Simulation summary

According to r2SCAN+rVV10, a (010)-oriented GaTeCl surface (space group Pnnm) has an ionization energy of 6.78 eV. At the r2SCAN+rVV10 level, a (11-20)-oriented Pt2BP7F24 surface (space group R3m) shows an ionization energy of 6.99 eV.